formula & system & theory & remark & result \\
\hline
gas-phase dissociative ionization e⁻ + NbMe3 → NbMe2⁺ + CH3 + 2 e⁻ & - & CCSD(T)//ωB97X-D3(BJ) & not checked against measurements & thermochemical threshold E$_{th}$(0 K) 9.50 eV \\
electron-attachment-induced fragmentation of vapor-phase SbOF$_{3}$ into SbOF$_{2}$⁻ and neutral F & - & r2SCAN-D4//ωB97X-D3(BJ) & not checked against measurements & thermochemical threshold E$_{th}$(0 K) -0.10 eV \\
copper & vacancy-mediated Pt diffusion on the Cu sublattice, path: the lowest for long-range travel & DFT (PBEsol) & this method missed its lab check & activation energy for migration under hydrostatic strain, volume change -1.5% 1.206 eV; activation energy for migration under hydrostatic strain, volume change +1.5% 1.184 eV; diffusion barrier with -2% equibiaxial strain applied in the (111) plane (most favourable orientation) 1.173 eV; diffusion barrier with +2% equibiaxial strain applied in the (111) plane (most favourable orientation) 1.109 eV; E$_{m}$ under [100] uniaxial stress at -1% strain (most favourable orientation) 1.160 eV; E$_{m}$ under [100] uniaxial stress at +1% strain (most favourable orientation) 1.126 eV \\
clean InP(001) with the (2×4) mixed-dimer reconstruction & reaction CBr4(g) → CBr3* + Br* (dissociative adsorption; CBr3 goes to the In atom and Br to the P atom) at the two atoms of one dimer (bare In and bare P), surface cell area 2.77 nm² & HSE06-D3(BJ)//r2SCAN+rVV10 & r2SCAN+rVV10 missed its lab check on barriers & forward reaction barrier from the adsorbed state 0.79 eV; energy of the transition state above the separated reactants -0.04 eV; energy barrier of the reverse step 1.50 eV \\